Sr2LaZn (P4mm, #99) / DFT-r2SCAN / spectral extent of optical hyperbolicity: 0.00 eV / average interband contribution to Im(ε) in the 800–2500 nm range: 34